Computed values

Within HISS+SOC, TiPdAuIn in F-43m (in the TiPdCuIn lattice) is found to have an electronic DOS in a window of about ±0.2 eV centered on the Fermi energy of 0.381 states/eV per atom and a mean magnitude of the group velocity on the Fermi surface of 6.008 10⁵ m/s.
Within AM05, CrB4 in Immm is found to have an electronic DOS in a window of about ±0.2 eV centered on the Fermi energy of 0.106 states/eV per atom.
W2B in I4/mcm (+1.5% biaxial strain parallel to (110), zero out-of-plane strain) was studied in optB88-vdW, where its electronic DOS in a window of about ±0.2 eV centered on the Fermi energy equals 0.586 states/eV per atom.
Within r²SCAN, VTiSi2C4 in P3m1 (remark: doubtful: the average over energy may be far from the value at the Fermi level itself, and can even change the other way) is found to have an electronic DOS in a window of about ±0.2 eV centered on the Fermi energy of 0.280 states/eV per atom.